a-SiO2 with an OH site density of 4.1 sites/nm², reaction O-[C8H11O2Si]* + Ru(EtCp)2 → O-Ru(EtCp)* + [C8H11O2Si]EtCp (Ru(EtCp)2 = bis(ethylcyclopentadienyl)ruthenium) at a full inhibitor layer of trimethoxy(phenyl)silane (bound by SiPh(OMe)3 + H* → SiC8H11O2* + CH4O; 2.1 per nm²), less one molecule per cell,, 1.45 nm² cell, gas at 10 Pa
functional: transition-state theory on r²SCAN+rVV10
remark: not checked against measurements; a higher saddle may lie on the way; from a constrained structure, not a true saddle; one patch of a glass that a learned potential made; the reference layer relaxed to a lower form; the slab has a lower form; with estimated vibrations
log10 A (s⁻¹), reaction from the adsorbed state, 250 °C: 12.9
log10 of the forward rate constant from the adsorbed state (s⁻¹) at 250 °C: -31.8

clean ruthenium (10-10) surface, reaction MoO2Cl2 → MoOCl2* + O*, 0.92 nm² cell, gas at 10 Pa
functional: transition-state theory on r²SCAN+rVV10
remark: this method missed its lab check on sticking probabilities; a higher saddle may lie on the way; r2SCAN+rVV10's magnetism here may be an artefact; with estimated vibrations
log10 A (s⁻¹), reaction from the adsorbed state, 250 °C: 13.4
log10 of the forward rate constant from the adsorbed state (s⁻¹) at 250 °C: 6.5